Simulation summary

Formula & Symmetry & Case & Functional & Remark & E_form [eV] \\
\hline
Ga2AlPSb2 & P3m1 & neutral Al-on-Sb antisite (next to 1 Al and 3 Ga), 24-atom cell, chemical potentials of the pure elements & SevenNet-0 (machine-learned potential) & - & 0.89 \\
ordered Hf0.25Ti1.75N & Amm2 & neutral Ti vacancy (site 3 of 4), 24-atom cell, chemical potentials of the pure elements & r²SCAN & - & 3.95 \\
TaWN2 & Pmm2 & neutral interstitial H, 24-atom cell, chemical potentials of the pure elements & r²SCAN & - & 1.56 \\
MgCuAl2 & Cmcm & neutral Al vacancy, 32-atom cell, chemical potentials of the pure elements & LDA & doubtful: it includes the strain energy of another functional's geometry & 1.81 \\
B4 MgO & - & neutral interstitial Cu, supercell of 48 atoms, under oxygen-rich conditions & GGA-PBEsol & doubtful: it includes the strain energy of another functional's geometry & 5.07 \\
K3Au3Sb2 & R-3m & neutral K vacancy (14-fold site), 32-atom cell, from the pure elements & PBE+D3(BJ) & doubtful: it includes the strain energy of another functional's geometry & 2.05 \\
rhombohedral Sb & R-3m & neutral H interstitial, 32-atom cell, from the pure elements & GGA-PBEsol & - & 1.02 \\
C15 SrPt2 & - & neutral Pt vacancy, supercell of 24 atoms, under platinum-rich conditions & MACE-MPA-0 (machine-learned potential) & - & 2.10 \\
ordered In0.25Ga0.25Al0.5N & Cm & neutral Al-on-Ga antisite, 32-atom cell, chemical potentials of the pure elements & r²SCAN & doubtful: it includes the strain energy of another functional's geometry & -2.02 \\
ordered Cd0.5Zn0.5S0.25Se0.75 & Pm & neutral S-on-Se antisite (site 3 of 3), 32-atom cell, chemical potentials of the pure elements & r²SCAN & - & -0.06 \\
YTiGe & P4/nmm & neutral Ti vacancy, 24-atom cell, chemical potentials of the pure elements & rev-vdW-DF2 & doubtful: it includes the strain energy of another functional's geometry & 2.31 \\
PtInGa & F-43m & neutral Pt-on-In antisite, 24-atom cell, from the pure elements & MACE-MPA-0 (machine-learned potential) & - & 0.79 \\